Q: What does rev-vdW-DF2 give for CHCCHC* on Ru(10-15)?
A: The shortest bond from adsorbate C to surface Ru is 2.00 Å, the longest C-C bond length within the adsorbate is 1.45 Å and the longest C-H bond length within the adsorbate is 1.11 Å.

Q: What does rev-vdW-DF2 give for CoCp(CO)2 adsorbed on bare RuAl(110) (coverage 1.00 per nm², intact)?
A: The shortest bond from adsorbate C to surface Ru is 1.99 Å.